[HSE06] PtAu2Zn3 (P4/mmm): density of states within about 0.2 eV of the Fermi level = 0.227 states/eV per atom
[r2SCAN+rVV10] Zr2Pt2AlSb (I-42d, No. 122), with the lattice vectors of Zr2Ni2AlSb: theoretical band gap = 1.38 eV
[PBEsol] VNi6Cd (P4/mmm, No. 123): elastic constant C33 = 273.4 GPa, elastic constant C44 = 117.5 GPa, Poisson's ratio (Hill average) = 0.312, longitudinal speed of sound in a polycrystal = 5.875 km/s, transverse speed of sound in a polycrystal = 3.072 km/s, elastic Debye temperature = 453.2 K
[r²SCAN] PtZn2Si (P63/mmc), on the lattice of PtZn2Al: density of states within about 0.2 eV of the Fermi level = 0.197 states/eV per atom
[HISS+SOC] In3AlAs4 (P3m1, No. 156): theoretical band gap = 1.14 eV
[PBEsol] Sn4SSe3 (Pmmm, No. 47) (remark: without LO-TO splitting): highest zone-center phonon frequency = 173 cm-1
[r2SCAN+SOC] Zr2AuC (P63/mmc, No. 194): volume = 17.0 Å³/atom
[PBEsol] Ru4Al3Ge (P4/mmm, No. 123): bulk modulus = 225 GPa
[HSE06] ZrPd2P2 (P-3m1): density of states within about 0.2 eV of the Fermi level = 0.538 states/eV per atom
[HSE06] Ni2Ga2Sn (P-3m1, No. 164): bulk modulus = 124 GPa
[PBEsol] BaSr4N2Se2 (C2/m) (remark: without LO-TO splitting): highest zone-center phonon frequency = 375 cm-1
[HSE06] B5P4Sb (Imm2): theoretical smallest direct gap = 1.247 eV
[r²SCAN] ScPdGa (P-6m2): volume = 17.4 Å³/atom
[WC] YInSe3 (P21/m, No. 11) (remark: doubtful: it includes the strain energy of another functional's geometry): formation energy = -1.17 eV/atom
[r²SCAN] Cd3TiRh4 (P4/mmm, No. 123): lowest optical phonon at the zone centre (negative if imaginary) = 66.56 cm⁻¹
[HSE06] RbAgGaF5 (Pmmm, No. 47), with the lattice vectors of RbKGaF5: theoretical band gap = 5.17 eV
[PBEsol] Ba2C (P4/nmm, No. 129): density = 3.530 g/cm³, lattice constant a = 5.134 Å, lattice constant c = 10.23 Å, mean distance from the C site to its 5 nearest neighbours = 2.727 Å
[rev-vdW-DF2] TaNbMoSi6 (P2, No. 3): density of states within about 0.2 eV of the Fermi level = 0.300 states/eV per atom
[HISS] InGa2BAs4 (R3m, No. 160): volume = 21.5 Å³/atom
[PBEsol] BiSeO (I4/mmm): formation energy = -0.81 eV/atom
[HISS] ZrTiGe (P4/nmm): volume = 17.9 Å³/atom
[PBEsol] Co4P4Se3S (R3, No. 146): longitudinal speed of sound in a polycrystal = 7.198 km/s, transverse speed of sound in a polycrystal = 4.414 km/s, elastic Debye temperature = 606.1 K
[r2SCAN+D3(BJ)] Ta2NbAsN2 (Amm2, No. 38): volume = 12.7 Å³/atom
[MGGAC] Ga3BP3Bi (Amm2, No. 38): mean electron effective mass = 0.26 m_e